DFT results

Task: estimate the HSE result for La on Si's site in a stack of amorphous SiO2 between TaN(001) electrodes with 4.0 more O per nm² (3.7 Å from the electrode's outer plane at interface 1, in the amorphous SiO2, at a site bonded to 4 O, 8.0×10¹³ per cm²) (remark: one site in one model; includes another atom's leaving its site; a hybrid's energy for a metal is a doubtful reference; not checked against measurements).
Answer: formation energy at the electrode's Fermi level (against double hcp La and Si) -2.44 eV

Q: What does r²SCAN give for N substituting for O in a TiN(001)/monoclinic ZrO2(010)/TiN(001) stack carrying 5.5 extra O atoms per nm² (0.7 Å from the electrode's outer plane at interface 1, at a site bonded to 1 Ti + 2 Zr, 9.2×10¹³ per cm²) (remark: one site in one model; the defect moves or rebonds away from this site; includes another atom's leaving its site; includes a wider rearrangement of the stack; not checked against measurements)?
A: The formation energy with E_F at the electrode Fermi level, relative to N2 and O2 molecules is 3.35 eV.

Task: estimate the LAK result for V_O in TiN(001)/m-HfO2(010)/TiN(001) with 7.5 additional O/nm² (6.7 Å from the electrode's outer plane at interface 2, in the monoclinic HfO2, at a site bonded to 3 Hf, 9.4×10¹³ per cm²) (remark: one site in one model; includes a wider rearrangement of the stack; a lone defect's would differ; not checked against measurements).
Answer: defect formation energy at the electrode Fermi level, referenced to O2 molecules 5.82 eV, ΔE_scav for this O taking an inner N site of the electrode, with the N displaced towards or into the interface, negative if favorable 5.24 eV, reaction energy for O scavenging from this site by an existing N vacancy in the electrode (negative = exothermic) 0.63 eV and E(O moved to nearer interface) − E(O at this site) 3.57 eV

Q: What does GGA-PBEsol give for an O vacancy in a stack of amorphous SiO2 between Mo(110) electrodes with 1.8 more O per nm² (1.6 Å from the electrode's outer plane at interface 2, at a site bonded to 3 Mo + 1 Si, 8.9×10¹³ per cm²) (remark: one site in one model; only metastable here; includes a wider rearrangement of the stack; not checked against measurements)?
A: The defect formation energy at the electrode Fermi level, referenced to O2 molecules is 4.08 eV and the ΔE_scav for O from this site to an interstitial position in the bulk-like part of the electrode (< 0 favourable) is 3.15 eV.

Q: What does r²SCAN give for ruthenium-electrode stack, Ru(0001)/a-Al2O3/Ru(0001), with one oxygen vacancy (5.5 Å from the electrode's outer plane at interface 2, in the amorphous Al2O3, at a site bonded to 3 Al, 10.5×10¹³ per cm²) (remark: one site in one model; includes a wider rearrangement of the stack; not checked against measurements)?
A: The defect formation energy at the electrode Fermi level, referenced to O2 molecules is 5.30 eV, the ΔE_scav for O from this site to an interstitial position in the bulk-like part of the electrode (< 0 favourable) is 6.23 eV and the E(O moved to nearer interface) − E(O at this site) is 2.14 eV.

Q: What does r²SCAN give for interstitial O in a stack of amorphous HfO2 between W(110) electrodes with 6.2 more O per nm² (1.4 Å from the electrode's outer plane at interface 2, 8.8×10¹³ per cm²) (remark: one site in one model; not checked against measurements)?
A: The defect formation energy at the electrode Fermi level, referenced to O2 molecules is -4.33 eV.

Q: What does r²SCAN give for V_O in an W(110)/a-SiO2/W(110) stack with 1.8 extra O atoms per nm² (3.8 Å from the electrode's outer plane at interface 2, in the amorphous SiO2, at a site bonded to 2 Si, 8.8×10¹³ per cm²) (remark: one site in one model; includes a wider rearrangement of the stack; not checked against measurements)?
A: The defect formation energy at the electrode Fermi level, referenced to O2 molecules is 5.61 eV, the ΔE_scav for O from this site to an interstitial position in the bulk-like part of the electrode (< 0 favourable) is 6.02 eV and the E(O moved to nearer interface) − E(O at this site) is 1.49 eV.

Task: estimate the GGA-PBEsol result for N_i in an m-HfO2(001) stack with Ti3AlC(001) electrodes on both sides (in the electrode's outer plane at interface 1, 7.5×10¹³ per cm²) (remark: one site in one model; not checked against measurements).
Answer: defect formation energy at the electrode Fermi level, referenced to N2 molecules -2.81 eV

Q: What does HSE give for interstitial Cl in a stack of amorphous Al2O3 between Mo(110) electrodes with 6.2 more O per nm² (2.2 Å from the electrode's outer plane at interface 1, 8.9×10¹³ per cm²) (remark: one site in one model; includes another atom's leaving its site; not checked against measurements)?
A: The defect formation energy at the electrode Fermi level, referenced to Cl2 molecules is -1.16 eV.

Q: What does HSE give for an nitrogen vacancy in an O-rich TiN(001)/a-SiO2/TiN(001) stack (1.7 additional O per nm²) (in the electrode's outer plane at interface 1, at a site bonded to 5 Ti, 8.6×10¹³ per cm²) (remark: one site in one model; not checked against measurements)?
A: The defect formation energy at the electrode Fermi level, referenced to N2 molecules is 2.65 eV.

Q: What does LAK give for Al on Hf's site in a stack of monoclinic HfO2(001) between TaN(001) electrodes (8.8 Å from the electrode's outer plane at interface 2, in the monoclinic HfO2, at a site bonded to 7 O, 7.5×10¹³ per cm²) (remark: one site in one model; not checked against measurements)?
A: The formation energy at the electrode's Fermi level, against fcc Al and hcp Hf is 1.44 eV.

Q: What does LAK give for Cl replacing O in the Pt(111)/m-HfO2(010)/Pt(111) MIM stack (2.1 Å from the electrode's outer plane at interface 1, at a site bonded to 2 Hf + 1 Pt, 9.4×10¹³ per cm²) (remark: one site in one model; run without spin; not checked against measurements)?
A: The formation energy with E_F at the electrode Fermi level, relative to Cl2 and O2 molecules is 1.81 eV.

Task: estimate the LAK result for N on O's site in a stack of amorphous Ta2O5 between TiN(001) electrodes with 5.2 more O per nm² (2.0 Å from the electrode's outer plane at interface 1, at a site bonded to 1 Ta + 1 Ti, 8.6×10¹³ per cm²) (remark: one site in one model; not checked against measurements).
Answer: formation energy with E_F at the electrode Fermi level, relative to N2 and O2 molecules 3.64 eV

Q: What does r²SCAN give for interstitial O in an amorphous SiO2 stack with Ru(0001) electrodes on both sides and 1.1 extra O per nm² (5.8 Å from the electrode's outer plane at interface 1, in the amorphous SiO2, 10.5×10¹³ per cm²) (remark: one site in one model; only one void was searched; not checked against measurements)?
A: The defect formation energy at the electrode Fermi level, referenced to O2 molecules is 0.66 eV.

Q: What does LAK give for La on Hf's site in a stack of amorphous HfO2 and amorphous SiO2 between TiN(001) electrodes with 1.7 more O per nm² (11.2 Å from the electrode's outer plane at interface 2 (with the amorphous SiO2) and 0.3 Å from the boundary between the oxides, in the amorphous HfO2, at a site bonded to 6 O, 8.6×10¹³ per cm²) (remark: one site in one model; includes a wider rearrangement of the stack; not checked against measurements)?
A: The E_form at the electrode E_F vs. dhcp La and hcp Hf is -1.76 eV.

Q: What does LAK give for interstitial H in a stack of orthorhombic Hf0.5Zr0.5O2 between TiN(111) electrodes with 5.6 more O per nm² (8.1 Å from the electrode's outer plane at interface 1, in the orthorhombic Hf0.5Zr0.5O2, 6.3×10¹³ per cm²) (remark: one site in one model; only one void was searched; not checked against measurements)?
A: The defect formation energy at the electrode Fermi level, referenced to H2 molecules is 0.14 eV.

Task: estimate the LAK result for an O vacancy in a stack of amorphous HfO2 between Ru(0001) electrodes (9.3 Å from the electrode's outer plane at interface 1, in the amorphous HfO2, at a site bonded to 3 Hf, 10.5×10¹³ per cm²) (remark: one site in one model; includes a wider rearrangement of the stack; a lone defect's would differ; far spins add noise; not checked against measurements).
Answer: defect formation energy at the electrode Fermi level, referenced to O2 molecules 3.66 eV, ΔE_scav for O from this site to an interstitial position in the bulk-like part of the electrode (< 0 favourable) 4.76 eV and E(O moved to nearer interface) − E(O at this site) 0.20 eV

Q: What does r²SCAN give for an O vacancy in a stack of amorphous Al2O3 between TiN(001) electrodes (3.5 Å from the electrode's outer plane at interface 2, in the amorphous Al2O3, at a site bonded to 3 Al, 8.6×10¹³ per cm²) (remark: one site in one model; not checked against measurements)?
A: The defect formation energy at the electrode Fermi level, referenced to O2 molecules is 6.38 eV, the ΔE_scav for this O taking an inner N site of the electrode, with the N displaced towards or into the interface, negative if favorable is 7.08 eV, the reaction energy for O scavenging from this site by an existing N vacancy in the electrode (negative = exothermic) is 1.78 eV and the E(O moved to nearer interface) − E(O at this site) is 1.98 eV.

Q: What does r²SCAN give for H on O's site in a stack of orthorhombic Hf0.5Zr0.5O2 between W(001) electrodes with 6.0 more O per nm² (1.2 Å from the electrode's outer plane at interface 1, at a site bonded to 1 W + 2 Zr, 7.5×10¹³ per cm²) (remark: one site in one model; the defect moves or rebonds away from this site; includes another atom's leaving its site; includes a wider rearrangement of the stack; not checked against measurements)?
A: The formation energy with E_F at the electrode Fermi level, relative to H2 and O2 molecules is 3.54 eV.

Task: estimate the GGA-PBEsol result for a Ta vacancy in a stack of amorphous Al2O3 between TaN(001) electrodes with 4.8 more O per nm² (in the electrode's outer plane at interface 1, at a site bonded to 5 N + 1 O, 8.0×10¹³ per cm²) (remark: one site in one model; not checked against measurements).
Answer: formation energy at the electrode's Fermi level (against bcc Ta) 1.53 eV

Task: estimate the LAK result for an O vacancy in an O-enriched stack of monoclinic HfO2(010) between Mo(110) electrodes, 5.6 extra O per nm² (4.4 Å from the electrode's outer plane at interface 1, in the monoclinic HfO2, at a site bonded to 4 Hf, 9.4×10¹³ per cm²) (remark: one site in one model; not checked against measurements).
Answer: defect formation energy at the electrode Fermi level, referenced to O2 molecules 6.52 eV, ΔE_scav for O from this site to an interstitial position in the bulk-like part of the electrode (< 0 favourable) 5.86 eV and E(O moved to nearer interface) − E(O at this site) 2.71 eV

Q: What does r²SCAN give for oxygen interstitial in an amorphous ZrO2 capacitor stack with Pt(111) electrodes (3.7 Å inside the electrode from interface 1, 9.9×10¹³ per cm²) (remark: one site in one model; not checked against measurements)?
A: The defect formation energy at the electrode Fermi level, referenced to O2 molecules is 0.91 eV.